Calculated properties

We ran r²SCAN-L on KMnF2Cl2 in P4/mmm and found that its density of states within about 0.2 eV of the Fermi energy is 0.143 states/eV per atom, its spin polarization near the Fermi level is 100 % and its maximum site-projected spin moment is 3.770 μB. When Zn3HfAg2 in P4/mmm is calculated with r2SCAN, the density of states within about 0.2 eV of the Fermi energy is 0.384 states/eV per atom, the orientationally averaged unscreened plasma frequency is 5.629 eV, the intraband plasma frequency ωp (E ∥ ab) is 6.215 eV, the Drude plasma energy ħω_p along the c axis is 4.217 eV, the direction-averaged ρλ is 12.10 10⁻¹⁶ Ω m² and the resistivity–mean free path product in the basal plane is 9.646 10⁻¹⁶ Ω m². When VHfCN in P-6m2 is calculated with mBEEF (remark: doubtful: the average over energy may be far from the value at the Fermi level itself, and can even change the other way), the density of states within about 0.2 eV of the Fermi energy is 0.170 states/eV per atom. When Al5N4P in Imm2 is calculated with optB86b-vdW, the density of states within about 0.2 eV of the Fermi energy is 0.055 states/eV per atom. We ran HSE06 on CrB-type YGe in Cmcm (-1.6% biaxial strain in the (001) plane) and found that its density of states within about 0.2 eV of the Fermi energy is 0.411 states/eV per atom, its average Fermi velocity is 5.579 10⁵ m/s, its E(ε) − E(0) is 7.245 meV per atom and its mean in-plane normal stress in the tension-positive convention is -3.321 GPa. When Al4AsS3 in I4/mmm (+1.2% [001] uniaxial strain) is calculated with r²SCAN+rVV10, the density of states within about 0.2 eV of the Fermi energy is 0.317 states/eV per atom, the E(ε) − E(0) is 0.901 meV per atom and the σ (uniaxial, tension positive) is 1.349 GPa. We ran HSE06 on In2Ir2La in I4/mmm and found that its density of states within about 0.2 eV of the Fermi energy is 0.434 states/eV per atom. When Ge3Si2C in I-4m2 (at 2.5 GPa) is calculated with GFN1-xTB (tight binding), the density of states within about 0.2 eV of the Fermi energy is 0.051 states/eV per atom. We ran PBEsol+SOC on Ru2SrGe2 in I4/mmm and found that its density of states within about 0.2 eV of the Fermi energy is 0.440 states/eV per atom. When Cu4AuHf in F-43m (+2% biaxial strain parallel to (001), zero out-of-plane strain) is calculated with mBEEF, the density of states within about 0.2 eV of the Fermi energy is 0.489 states/eV per atom. When GeNb3C3Sn in Pmm2 (+1% biaxial strain parallel to (001)) is calculated with r²SCAN+SOC, the density of states within about 0.2 eV of the Fermi energy is 0.467 states/eV per atom. When Ta2MoSe4Te2 in P3m1 (-3.6% uniaxial strain along [11-20]) is calculated with HISS, the density of states within about 0.2 eV of the Fermi energy is 0.502 states/eV per atom. We ran rMS-RPBEl on Si2GeAl in Cm and found that its density of states within about 0.2 eV of the Fermi energy is 0.335 states/eV per atom and its average Fermi velocity is 9.022 10⁵ m/s. We ran LDA on Cu2Y2Te in P-6m2 and found that its density of states within about 0.2 eV of the Fermi energy is 0.611 states/eV per atom. When Cu3AgPd2 in P4/mmm is calculated with optB86b-vdW, the density of states within about 0.2 eV of the Fermi energy is 0.245 states/eV per atom. When ZnNi4La in Cmmm (in the unit cell of LaPd4Zn) is calculated with PBEsol, the density of states within about 0.2 eV of the Fermi energy is 0.849 states/eV per atom. We ran HSE06 on Sn2GeSi in P3m1 (+0.75% biaxial strain in the (11-20) plane) and found that its density of states within about 0.2 eV of the Fermi energy is 0.136 states/eV per atom. When CoNiCuSn2 in P3m1 (-2% biaxial strain in the (11-20) plane) is calculated with vdW-DF-cx, the density of states within about 0.2 eV of the Fermi energy is 0.590 states/eV per atom, the E(ε) − E(0) is 9.195 meV per atom and the mean in-plane normal stress in the tension-positive convention is -5.090 GPa. When W2NbTa3C3 in P3m1 is calculated with HSE06, the density of states within about 0.2 eV of the Fermi energy is 0.275 states/eV per atom. When AgCdBaGe2 in I-4m2 is calculated with r²SCAN+D3(BJ), the density of states within about 0.2 eV of the Fermi energy is 0.246 states/eV per atom. We ran MGGAC on CuBiO4 in Cmmm (+1% biaxial strain parallel to (001)) and found that its density of states within about 0.2 eV of the Fermi energy is 0.393 states/eV per atom. We ran HSE06 on Ir3V in Pm-3m (+1.5% [001] uniaxial strain) and found that its density of states within about 0.2 eV of the Fermi energy is 0.347 states/eV per atom, its average Fermi velocity is 6.492 10⁵ m/s, its E(ε) − E(0) is 4.475 meV per atom and its σ (uniaxial, tension positive) is 7.081 GPa. When NbSiC2 in R3m is calculated with r²SCAN-L, the density of states within about 0.2 eV of the Fermi energy is 0.469 states/eV per atom and the average Fermi velocity is 3.185 10⁵ m/s. We ran PBEsol on SnTa2Mg in P4/mmm and found that its density of states within about 0.2 eV of the Fermi energy is 0.404 states/eV per atom, its average Fermi velocity is 4.601 10⁵ m/s, its stiffness matrix element C11 is 166.7 GPa, its stiffness matrix element C12 is 176.2 GPa, its stiffness matrix element C13 is 86.31 GPa and its stiffness matrix element C33 is 216.2 GPa.